DFT results

| Formula | Space group | System | Method | Result |
|---|---|---|---|---|
| CuSbPCl | P3m1 | -0.75% biaxial strain in the (0001) plane | LDA | energy difference ΔE with respect to the unstrained lattice 0.748 meV/atom; average in-plane stress (tensile positive) -0.751 GPa |
| hcp elemental magnesium | P63/mmc | -1.6% biaxial strain in the (11-20) plane | PET-OMAD-S (machine-learned potential) | energy difference ΔE with respect to the unstrained lattice 2.523 meV/atom; average in-plane stress (tensile positive) -1.179 GPa |
| BaCaTi2O6 | Pmm2 | +4.5% uniaxial strain along [010], other dimensions held | PBE | energy difference ΔE with respect to the unstrained lattice 17.33 meV/atom; σ (uniaxial, tension positive) 9.283 GPa |
| beta-tritin tetranitride | P63/m | +3% biaxial strain in the (0001) plane, other dimensions held | PBEsol+D3 | energy difference ΔE with respect to the unstrained lattice 21.77 meV/atom; average in-plane stress (tensile positive) 6.520 GPa |
| gamma titanium monoaluminide | - | +1% uniaxial strain along [100] | EAM (force field) | energy difference ΔE with respect to the unstrained lattice 0.875 meV/atom; σ (uniaxial, tension positive) 1.643 GPa |
| Ag2Cu7NiPt2 | Pmmm | -3.6% biaxial strain in the (001) plane, other dimensions held | EAM (force field) | energy difference ΔE with respect to the unstrained lattice 28.90 meV/atom; average in-plane stress (tensile positive) -11.37 GPa |
| ordered Hf0.25Zr0.25Ti0.5Si | Pm | +1% biaxial strain in the (010) plane | SevenNet-l3i5 (machine-learned potential) | energy difference ΔE with respect to the unstrained lattice 2.214 meV/atom; average in-plane stress (tensile positive) 2.138 GPa |
| cubic perovskite potassium trifluoromagnesate | Pm-3m | +2.4% biaxial strain in the (001) plane | PET-OMAD-S (machine-learned potential) | energy difference ΔE with respect to the unstrained lattice 6.532 meV/atom; average in-plane stress (tensile positive) 3.261 GPa |